amorphous HfO2 with 6.7 OH per nm², reaction [C4H9S]* + Y(MeCp)3 → MeCp* + [C4H9S]Y(MeCp)2 (Y(MeCp)3 = tris(methylcyclopentadienyl)yttrium) at a full inhibitor layer of butanethiol (bound by BuSH + OH* → C4H9S* + H2O; 3.3 per nm²), 1.19 nm² cell, gas at 10 Pa / transition-state theory on HSE06-D3(BJ)//r²SCAN+rVV10 (remark: not checked against measurements; crowded by its periodic images; from a constrained structure, not a true saddle; one patch of a glass that a learned potential made; with estimated vibrations) / Arrhenius E<sub>a</sub> of the reaction from the adsorbed state at 250 °C: 1.25 eV / log10(k/s⁻¹) from the adsorbed state at 250 °C: -0.9